Within r2SCAN, the nitrogen dangling-bond site (2 Ga + 1 Al back bonds) with extra F near the interface that Al2O3 forms with the (0001) surface of Al0.25Ga0.75N (1.3 Å into the Al0.25Ga0.75N from its (000-1) nitrogen-face interface with Al2O3 (interface 2)) (remark: one site in one model; the site was built around H, so may be tight; a lower structure may be missing; the passivant doesn't stay bonded at the defect; the defect moves or rebonds away from this site; not checked against measurements) is found to have an energy gained by moving F from an interstitial site 5.1 Å into Al0.25Ga0.75N to the bound site, EF at the gap centre of Al0.25Ga0.75N of 1.81 eV and a dissociation energy to interstitial F 5.1 Å inside the Al0.25Ga0.75N, Fermi level at the bottom of the Al0.25Ga0.75N conduction band of 1.71 eV.